Formula, Symmetry, Case, Method, Remark, Result
gas-phase reaction Sn(CH₃O)₃(CH₃) + CH₃OH → Sn(CH₃O)₄ + CH₄, -, -, transition-state theory with Eckart tunneling on r2SCAN-D4//ωB97X-D3(BJ), the same calculation in ωB97M-V missed its lab check on rates, "log10 of the rate constant in cm³ molecule⁻¹ s⁻¹ (100 °C, high-pressure limit) -27.9; log10 of the rate constant in cm³ molecule⁻¹ s⁻¹ (200 °C, high-pressure limit) -25.2; log10 of the rate constant in cm³ molecule⁻¹ s⁻¹ (300 °C, high-pressure limit) -23.3; log10 of the rate constant in cm³ molecule⁻¹ s⁻¹ (400 °C, high-pressure limit) -22.0"
stibnite Sb2S3, Pnma, interstitial Pd, HSE06, -, "distance from the Pd atom to its nearest neighbour, S (charge +4) 2.42 Å; distance from the Pd atom to its nearest neighbour, S (charge +2) 2.37 Å; distance from the Pd atom to its nearest neighbour, S (charge 0) 2.22 Å; distance from the Pd atom to its nearest neighbour, S (charge -2) 2.44 Å"
one Sr atom on free-standing monolayer 1H-MoSe2 with O in place of one Se of the upper face, -, -, RPBE on r2SCAN+rVV10 geometries, not checked against measurements; assumes that the spin changes freely, barrier to pass through the sheet from where it lands (from above) 5.32 eV; barrier to pass through the sheet from where it lands (from below) 4.60 eV
"Hf(NEtMe)4 adsorbed on Si0.5Ge0.5(100), with OH on each dimer's Si and H on its Ge, on alternate sides of the row", -, "coverage 0.41 per nm², reacted: HfC12H33N4 (with H from the surface, on O)", rev-vdW-DF2//r2SCAN+rVV10, not checked against measurements; one random arrangement of the alloy; other products may be lower, reactive adsorption energy from the gas (negative if exothermic) -2.12 eV
amorphous ZrSiO₄ network, -, "reaction Si-O + H2 → Si-H + H-O of one molecule with one Si-O bond, attack on Si with 4 O ligands, at one bond of length 1.61 Å selected for a low TS, leaving O attached to 1 Si and 1 Zr at 126° relative to the bond", r2SCAN on r2SCAN+rVV10 geometries, not checked against measurements; a learned potential made the glass; the search is unsure in glasses with a metal, energy of the molecule beside the bond before it reacts (relative to the free gas and the empty glass) 0.09 eV
periclase (MgO), -, "titanium–boron defect pair (TiMg–BMg), charge +1, spin 1, about C1 symmetry, nucleus: B with 3 O at 1.39 to 1.40 Å and 3 Mg at 2.40 to 2.46 Å, part of the defect, 3.13 Å from the atom with the most spin", r2SCAN on HSE06 geometries, -, quadrupole coupling eQVzz/h of ¹¹B 3.42 MHz; net spin on the atom (in its Voronoi cell) 0.018 electrons
"MFM capacitor at V = 0 (film: Pca21 ZrO₂ (001), both electrodes: Mo (110))", -, "8 cation planes thick, bcc Mo strained to fit the film, abrupt single-domain model, polarization counted from cubic fluorite, polarized from bottom to top, with one O moved from the film's outermost layer into the electrode at the bottom interface, one per 80 Å², neutral cell", RPBE on r2SCAN+rVV10 geometries, the same calculation in r2SCAN+rVV10 missed its lab check, energy to move that O into the electrode 2.92 eV
the aqueous oxidation of the Si-H bond of SiH2(SiH3)-H (a cluster model of silicon) by peracetic acid, -, "3 further explicit waters, etchant at 1 mol/L, one-step oxidation", ωB97M-V/SMD//B3LYP-D4, this method missed its lab check, "electronic energy of the reactant complex relative to the separated reactants -24.4 kJ/mol; electronic energy of the transition state relative to the separated reactants (Si-O forms, H-O forms, Si-H breaks, O-O breaks and H transfer) 94.2 kJ/mol; electronic energy of the product complex relative to the separated reactants -454.2 kJ/mol"